{"compound": "zirconium monosulfide (ZrS)", "space_group": "P4/nmm, No. 129", "system": "W_Zr center, dopant: W, 25%", "method": "TPSS", "remark": "doubtful: the average over energy may be far from the value at the Fermi level itself, and can even change the other way", "N(E) within ~0.4 eV of EF [states/eV per atom]": 0.645}
{"compound": "RhPdZnGa", "space_group": "P4mm, No. 99", "system": "neutral Rh_Ga center, 32-atom simulation cell", "method": "r²SCAN", "N(E) within ~0.4 eV of EF [states/eV per atom]": 0.341}
{"compound": "famatinite Cu3SbS4", "space_group": "I-42m, No. 121", "system": "N_S center, dopant: N, 12.5%", "method": "GGA-PBEsol", "N(E) within ~0.4 eV of EF [states/eV per atom]": 0.408}
{"compound": "MoCu", "space_group": "P4/mmm, No. 123", "method": "r²SCAN", "N(E) within ~0.4 eV of EF [states/eV per atom]": 0.658}
{"compound": "TaIr", "space_group": "Pmma, No. 51", "system": "Nb_Ir center (site 1 of 2), on 1 of 12 sublattice sites", "method": "HSE03", "N(E) within ~0.4 eV of EF [states/eV per atom]": 0.647}
{"compound": "Mn2Ga", "space_group": "I4/mmm, No. 139", "method": "GGA-PBEsol", "N(E) within ~0.4 eV of EF [states/eV per atom]": 0.904}
{"compound": "Ti3Fe4P4", "space_group": "Immm, No. 71", "method": "HSE", "N(E) within ~0.4 eV of EF [states/eV per atom]": 0.335}
{"compound": "Rh3Ge2", "space_group": "P-3m1", "system": "neutral H interstitial, 30-atom cell", "method": "HSE", "N(E) within ~0.4 eV of EF [states/eV per atom]": 0.203}
{"compound": "ScNiAl", "space_group": "P31m, No. 157", "method": "optB88-vdW", "N(E) within ~0.4 eV of EF [states/eV per atom]": 0.715}
{"compound": "Y2Ir4RhB4", "space_group": "Fmmm, No. 69", "method": "BLYP", "remark": "doubtful: the average over energy may be far from the value at the Fermi level itself, and can even change the other way", "N(E) within ~0.4 eV of EF [states/eV per atom]": 0.280}
{"compound": "AuCu5Sn6", "space_group": "R-3, No. 148", "system": "In_Sn center, on 1 of 12 sublattice sites", "method": "N12", "N(E) within ~0.4 eV of EF [states/eV per atom]": 0.331}
{"compound": "manganese monoboride (MnB)", "space_group": "I41/amd, No. 141", "system": "Ti_Mn center, on 1 of 16 sublattice sites", "method": "r2SCAN+rVV10", "N(E) within ~0.4 eV of EF [states/eV per atom]": 0.374, "DOS spin polarization near EF [%]": 8.48, "net magnetic moment of the simulation cell (spin only) [Bohr magnetons]": 31.36, "max. atomic spin moment ms [Bohr magnetons]": 2.359}